Simulation summary

Within r²SCAN-L, hexagonal Rh-Ni compound RhNi3 in P63/mmc, #194 is found to have a magnetic moment of 0.78 μB per atom. orthorhombic ordered Ba0.5Ca0.5Ga3Si0.5Ge0.5 in Amm2, #38 was studied in DFT (PBEsol), where its ΔE_f equals -0.36 eV per atom. A Ti dopant on a vanadium site in cubic V-Rh compound VRh3 in Pm-3m, #221 (substituted fraction x = 1/8) was studied in HSE06 hybrid DFT, where its substitution energy E_sub equals -1.33 eV. rhombohedral Ti2NbMoC4 (titanium niobium molybdenum carbide) in R-3m, #166 was studied in PET-OMAD-S (machine-learned potential), where its bulk modulus equals 267 GPa.